DFT results

crystal & case & theory & remark & result \\
\hline
CH$_2$OH on Br-precovered Mo(110) (6.2 Br/nm²) & slab area 1.12 × 10⁻¹⁴ cm² per cell & rev-vdW-DF2 & - & net Bader charge on the adsorbate -0.46 e; work function change on adsorption -0.08 eV; highest harmonic wavenumber of the adsorbate 3525 cm-1 \\
H2O adsorbed on β-Si3N4(0001) with 6.0 F and 6.0 NH per nm² & coverage 0.67 per nm², intact & r2SCAN+rVV10 & - & net Bader charge on the adsorbate 0.03 e; vacuum level shift on adsorption -0.36 eV \\
NH adsorbed on Ru(0001) bearing a monolayer H overlayer in fcc hollows & adsorbed as the whole molecule, 0.99 per square nanometre & r2SCAN+rVV10 & at best metastable, as a reacted form is lower in r2SCAN+rVV10; a bond of the surface opens & net Bader charge on the adsorbate -0.60 e; work function change on adsorption -0.38 eV; magnitude of the adsorbate's Hirshfeld spin moment 0.00 μB \\
HBr adsorbed on fluorinated rutile TiO2(110), with 5.2 terminal F and 5.2 bridging F per nm² & coverage 0.87 per nm², intact & r2SCAN+rVV10 & the surface is metastable, as it has a lower form & net Bader charge on the adsorbate 0.02 e; vacuum level shift on adsorption 0.13 eV \\
CH$_3$C(C)CCH$_2$ adsorption on Ru/Si-terminated CsCl-type RuSi(110) & - & rev-vdW-DF2 & - & net Bader charge on the adsorbate -1.86 e; work function change on adsorption (one adsorbate per 0.97 nm²) -0.49 eV; highest harmonic wavenumber of the adsorbate 3047 cm-1 \\
H2O2 adsorbed on α-quartz SiO2(0001) with 9.7 geminal silanols per nm² & coverage 0.70 per nm², intact & r2SCAN+rVV10 & - & net Bader charge on the adsorbate 0.01 e; vacuum level shift on adsorption -0.23 eV \\
SiH$_2$CH$_3$ on Si-terminated hexagonal MoSi$_2$(10$\bar{1}$1) & - & rev-vdW-DF2 & some starts fell apart, so it may be short-lived & net Bader charge on the adsorbate -0.05 e; work function change on adsorption (one adsorbate per 1.07 nm²) -0.49 eV; highest harmonic wavenumber of the adsorbate 3027 cm-1 \\
AlMe3 adsorbed on Si(111) with one F on each top Si atom & adsorbed as the whole molecule, 0.87 per square nanometre & r2SCAN+rVV10 & an idealized termination & net Bader charge on the adsorbate 0.05 e; vacuum level shift on adsorption 0.25 eV \\
Ta(NtBu)(NEt2)3 adsorbed on a free monolayer of MoS2, with one top S in 16 missing & adsorbed as the whole molecule, 0.72 per square nanometre & r2SCAN+rVV10 & the gap nearly closes, so it's sensitive to the cell and method & net Bader charge on the adsorbate 0.04 e; vacuum level shift on adsorption -0.32 eV \\
tBuOH adsorbed on hydroxylated monoclinic ZrO2(-111), with 4.5 bridging OH per nm² & adsorbed as the whole molecule, 0.75 per square nanometre & r2SCAN+rVV10 & a bond of the surface opens & net Bader charge on the adsorbate 0.01 e; vacuum level shift on adsorption -0.33 eV \\
CHCHC adsorbed on N-terminated ε-TaN(10-11) & - & rev-vdW-DF2 & - & net Bader charge on the adsorbate -1.22 e; work function change on adsorption (one adsorbate per 1.12 nm²) 0.13 eV; highest harmonic wavenumber of the adsorbate 3013 cm-1 \\
MeSH adsorbed on bare C54-TiSi2(001) & adsorbed as the whole molecule, 0.64 per square nanometre & r2SCAN+rVV10 & the thin slab distorts; the surface is metastable, as it has a lower form & net Bader charge on the adsorbate -0.03 e; work function change on adsorption -0.40 eV \\